{"compound": "CdAl4Sb3AsSe", "space_group": "Pm", "method": "DFT-PBEsol", "theoretical density [g cm⁻³]": 4.435, "mean nearest-neighbour (NN) spacing [Å]": 2.551, "a-axis lattice constant [Å]": 7.401, "length of lattice vector b [Å]": 4.290, "unit-cell edge length c [Å]": 17.61, "conventional unit cell angle β [degrees]": 97.96}
{"compound": "(11-20)-oriented trigonal Zn2HgS2Se surface", "space_group": "P3m1", "system": "4.0 Å slab", "method": "DFT-PBEsol", "VBM depth below vacuum [eV]": 5.84}
{"compound": "rhombohedral ZrTi4N2 (zirconium titanium nitride)", "space_group": "R-3m", "method": "DFT (LDA)", "electronic DOS in a window of about ±0.4 eV centered on the Fermi energy [states/eV per atom]": 0.929}
{"compound": "La2AgF8", "space_group": "C2/m", "method": "DFT-r2SCAN", "a-axis lattice constant [Å]": 7.569, "length of lattice vector b [Å]": 11.33, "unit-cell edge length c [Å]": 4.423, "theoretical density [g cm⁻³]": 4.883, "mean nearest-neighbour (NN) spacing [Å]": 2.233, "conventional unit cell angle β [degrees]": 105.5}
{"compound": "rhombohedral Ba3FeO4 (barium iron oxide)", "space_group": "R-3c", "system": "neutral Ar in an interstitial position, 32-atom simulation cell", "method": "DFT-PBEsol", "net spin magnetisation per cell [μ_B]": 16, "largest atomic spin magnetic moment [μ_B]": 2.995}
{"compound": "cubic intermetallic WAl12", "space_group": "Im-3", "system": "Sr at the W position, 1 out of 4", "method": "DFT-PBEsol", "substitution energy E_sub [eV]": 4.10}
{"compound": "monoclinic BiInTe3 (bismuth indium telluride)", "space_group": "P21/m", "system": "ultrathin sheet, 1 monolayer", "method": "PET-OMat-S+D3(BJ) (machine-learned potential)", "energy of cleavage [J/m²]": 0.25}
{"compound": "tetragonal NiSiP2", "space_group": "P-4m2", "system": "neutral vacancy on the Ni sublattice, pure-element reservoirs, 32-atom supercell", "method": "DFT (LDA)", "remark": "doubtful: it includes the strain energy of another functional's geometry", "defect formation energy [eV]": 2.13}
{"compound": "(101)-oriented tetragonal intermetallic La4RhPd surface", "space_group": "P4/mcc", "system": "9.5 Å slab", "method": "DFT-HSE06", "electronic DOS in a window of about ±0.2 eV centered on the Fermi energy [states/eV per atom]": 0.809}
{"compound": "orthorhombic intermetallic TiTaPt2Al4", "space_group": "Pmm2", "system": "neutral vacancy on the Pt sublattice (next to 6 Al, 2 Pt, 2 Ta and 2 Ti), pure-element reservoirs, 32-atom supercell", "method": "DFT-r2SCAN", "defect formation energy [eV]": 2.92}
{"compound": "monoclinic Cd3HgSe4 (cadmium mercury selenide)", "space_group": "Pm", "system": "Au at the Cd position (site 1 of 3), 1 out of 12", "method": "DFT-r2SCAN", "remark": "doubtful", "net spin magnetisation per cell [μ_B]": 0.250, "largest atomic spin magnetic moment [μ_B]": 0.058}
{"compound": "Mg4Al7Ge", "space_group": "C2", "system": "far pair", "method": "HISS", "electronic DOS in a window of about ±0.4 eV centered on the Fermi energy [states/eV per atom]": 0.357}